Calculated properties

When K4CuAgSbBi in Cm is calculated with r²SCAN, the bulk modulus is 19 GPa.

When Cd4ZnS5 in Imm2 is calculated with PET-OMAD-S (machine-learned potential), the bulk modulus is 62 GPa.

We ran GGA-PBEsol on LiHg2GaTe4 in I-42m and found that its bulk modulus is 35 GPa.

When SrMnPdAs2 in I-4m2 is calculated with MACE-MPA-0 (machine-learned potential) (remark: doubtful: it relaxed to a cell whose proportions differ from the given one's by over 8%), the bulk modulus is 54 GPa.

We ran Hartree-Fock on Y3MoO6 in R-3 and found that its bulk modulus is 163 GPa.

We ran PET-OMAD-S+D3(BJ) (machine-learned potential) on BeZn2Te2Se in Cm and found that its bulk modulus is 61 GPa.

When NaAlSe2 in C2/m is calculated with GGA-PBEsol, the bulk modulus is 20 GPa.

When CrIr3Ru2 in Amm2 is calculated with MACE-MPA-0 (machine-learned potential), the bulk modulus is 361 GPa.

We ran PET-OMAD-S (machine-learned potential) on VRh8 in I4/mmm and found that its bulk modulus is 273 GPa.

When In4GaAs4Sb in Cm is calculated with MACE-MPA-0+D3(BJ) (machine-learned potential), the bulk modulus is 54 GPa.

We ran MACE-MPA-0 (machine-learned potential) on Ag6AsPO6 in R3 and found that its bulk modulus is 68 GPa.

We ran r2SCAN+D3(BJ) on HfZr2S2Te3Se in Cm and found that its bulk modulus is 26 GPa.